1. cyclo[CCHCHCHCH](ads) → cyclo[CCCHCHCH](ads) + H(ads) over Si-terminated TaSi2 (10-12): harmonic transition-state theory on RPBE//rev-vdW-DF2 log10 of the forward rate constant in s⁻¹ at 200 °C 3.0, log10 of the forward rate constant in s⁻¹ at 300 °C 4.8, log10 of the forward rate constant in s⁻¹ at 400 °C 6.1
2. gas-phase dissociative ionization e⁻ + SnCp2 → SnCp + Cp⁺ + 2 e⁻: ωB97M-V//ωB97X-D3(BJ) (remark: not checked against measurements) minimum energy thermochemically required for the reaction at 0 K 11.04 eV
3. amorphous Al2O3 with 7.2 F/nm², reaction AlH* + F* + H2(g) → AlH2* + HF(g) at a top Al atom (originally bonded to 2 O and 2 F), 1.11 nm² surface cell: RPBE//r2SCAN+rVV10 (remark: not checked against measurements; a state may be metastable; one patch of a glass that a learned potential made; the surface is metastable, as it has a lower form) ΔE_uptake of the ligand 1.79 eV
4. dissociation of gas-phase OsH⁺ into Os⁺ and H: ωB97M-V//ωB97X-D3(BJ) (remark: not checked against measurements) dissociation energy at 0 K 2.79 eV
5. monoclinic ZrO2, missing O atom, charge +1, spin 1/2, on the O site with 3 Zr at a mean 2.09 Å, about C1 symmetry, nucleus: Zr with 6 O at 2.04 to 2.26 Å, with the most spin: PBEsol on HSE06 geometries (remark: hardly checked against measurements for such a metal; the orbital term is left out, and may be large; the isotropic part lacks core polarization) ⁹¹Zr anisotropic hyperfine coupling constant b (A∥ = a + 2b) -13.3 MHz
6. amorphous SiO2 with 4.1×10¹⁴ OH/cm², MoCl5 adsorbed on a full inhibitor layer of pinacolborane (bound by HBpin + H* → BC6H12O2* + H2; 2.8 per nm²), less one molecule per cell,, 1.45 nm² supercell: transition-state theory on HSE06-D3(BJ)//r2SCAN+rVV10 (remark: not checked against measurements; one patch of a glass that a learned potential made; the slab has a lower form; with estimated vibrations) molecular desorption activation energy from the local Arrhenius slope at 400 °C 0.75 eV, log10 k_des (k_des in s⁻¹) for desorption of the intact molecule at 250 °C 9.3, log10 k_des (k_des in s⁻¹) for desorption of the intact molecule at 400 °C 10.9, log10 k_des (k_des in s⁻¹) for desorption of the intact molecule at 550 °C 11.9
7. monoclinic HfO2 [P21/c, No. 14], N incorporated on the O sublattice, charge -1, on the O site with 4 Hf at 2.14 to 2.25 Å, atom: O with 3 Hf at 2.02 to 2.15 Å and 1 N at 2.57 Å, 2.6 Å from the defect: PBEsol ΔSCF on r2SCAN geometries (remark: such values missed their lab check) O 1s XPS chemical shift vs. the equivalent site in the defect-free crystal -0.36 eV, O 1s core-level binding energy shift relative to the average over O sites in the perfect crystal -0.60 eV
8. clean (100) surface of TiN, Hf atom (bonded to 4 I, and to N of the surface) of intact adsorbed HfI4, adsorbed at an areal density of 0.86/nm²: RPBE ΔSCF on r2SCAN+rVV10 geometries (remark: not checked against measurements; less sure for a transition metal in a compound) ΔE_B(Hf 4f7/2) relative to Hf bound to 4 I in HfI4(g), with the adsorbate-free work function φ added to the Fermi-referenced E_B -4.73 eV
9. TaNCl3 adsorbed on the nitrogen-terminated (10-11) face of epsilon-phase TaN: rev-vdW-DF2 closest Ta(ads)–N(surf) contact 2.01 Å, shortest Ta_ads–Ta_surf distance 2.93 Å, closest Cl(ads)–Ta(surf) contact 2.57 Å, closest N(ads)–Ta(surf) contact 2.11 Å, longest Ta-Cl bond length in the adsorbate 2.68 Å, Ta–N bond length in the adsorbate 1.85 Å
10. pristine Pt(111), one impact of a neutral 14.3 eV Xe atom, configuration of maximum force on the projectile, approach at 45° from perpendicular, extrapolated incoming path passing two first-layer Pt atoms at 1.59 and 1.69 Å, target temperature 0 K: r2SCAN molecular dynamics (remark: one trajectory, not a mean) force F exerted on the projectile 15.7 eV/Å, projectile–Pt nearest-neighbor distance 2.09 Å, depth of the impinging particle referenced to the topmost atom of the host (positive downwards) -1.71 Å, projectile kinetic energy E_k 8.94 eV
11. wurtzite GaN, Al-N pair (Al(Ga)–N(i)), charge +1, spin 1, about Cs symmetry, nucleus: Ga with 4 N at 1.92 to 1.95 Å, 5.44 Å from the atom with the most spin, mean of 2 alike: HSE06 hybrid DFT (remark: the isotropic part lacks core polarization) ⁶⁹Ga A-tensor eigenvalue of least magnitude 5.39 MHz, intermediate-magnitude principal value of the ⁶⁹Ga hyperfine tensor 5.58 MHz, ⁶⁹Ga A-tensor eigenvalue of largest magnitude 8.10 MHz
12. rock-salt YP [Fm-3m, No. 225], after r2SCAN structural relaxation: LAK + Boltzmann transport with a constant mean free path (remark: the same calculation in r2SCAN missed its lab check; its Fermi surface is small, so slight doping could change this greatly) normal Hall coefficient at 295 K (low field, negative for n-type conduction) -39.8 ×10⁻¹⁰ m³/C